DFT results

CaMgSeS (space group Amm2) by LDA (remark: doubtful) -> electron effective mass 0.54 m0
SbAsTe$_3$ (space group Cm) by r2SCAN+D3(BJ) -> electron effective mass 0.24 m0
Na$_2$LiLu$_3$S$_6$ (space group C2/m) by PBEsol (remark: doubtful) -> electron effective mass 0.47 m0
Sn$_3$S$_4$Se$_2$ (space group P3m1) by r2SCAN+D3(BJ) -> electron effective mass 0.40 m0
Te$_3$SeO$_8$ (space group Ama2) by r2SCAN+D4 (remark: doubtful) -> electron effective mass 1.26 m0
Ba$_3$TiSn$_2$O$_9$ (space group P$\bar{3}$m1) by r2SCAN-L -> electron effective mass 0.42 m0
In2AlGa3N6 (space group P1) by PBEsol -> electron effective mass 0.13 m0
SrZn$_2$Cl$_2$F$_4$ (space group Cm) by PBEsol -> electron effective mass 0.47 m0
Rb2AuI (space group Fm-3m) by r2SCAN -> electron effective mass 0.50 m0
Ca2Zn2Sb2O (space group P63/mmc) by AM05 -> electron effective mass 0.27 m0
Ra4SbP3H4 (space group R3m) by rMS-RPBEl -> electron effective mass 0.55 m0
In2MnMgF6 (space group Fm-3m) by r2SCAN -> electron effective mass 0.43 m0
MgHgZn$_2$Se$_4$ (space group P3m1) by TASK -> electron effective mass 0.17 m0
CsSeO$_4$ (space group P$\bar{1}$) by OFR2 (remark: doubtful: it relaxed to a cell whose proportions differ from the given one's by over 8%) -> electron effective mass 1.54 m0
Hf$_2$Se$_3$S (space group P$\bar{3}$m1) by rVV10 -> electron effective mass 0.45 m0
Mg2Al2S2Se3 (space group P-3m1) by r2SCAN+D3(BJ) -> electron effective mass 0.39 m0
NaLiAu$_2$Pb$_2$Te$_4$ (space group P2) by PBEsol (remark: doubtful) -> electron effective mass 0.26 m0
CsRbGeBr4 (space group I4mm) by LDA (VWN) -> electron effective mass 0.19 m0
Ba$_2$AuInO$_4$ (space group P4/mmm) by LAK -> electron effective mass 0.78 m0
SnSiGe$_4$N$_8$ (space group Pm) by LDA -> electron effective mass 0.31 m0
Cs$_2$AgF$_3$ (space group Immm) by PBEsol -> electron effective mass 0.50 m0
MgAgInTe$_3$ (space group Cm) by r2SCAN -> electron effective mass 0.13 m0
Li$_3$Lu$_2$ScS$_6$ (space group P$\bar{3}$1m) by TASK -> electron effective mass 0.73 m0
MgAgBr$_3$ (space group R$\bar{3}$) by mTASK -> electron effective mass 0.64 m0